Calculated properties

MACE-MPA-0 (machine-learned potential) gives the (010) facet of TaW2CN2 (space group Amm2, orthorhombic) (thickness t = 8.8 Å) a surface energy of 2.2 J/m2.